Simulation summary

r²SCAN predicts that cubic Hf3 Pt3 Sb4 (space group I-43d, No. 220) has a net moment of 0.00 μB/atom.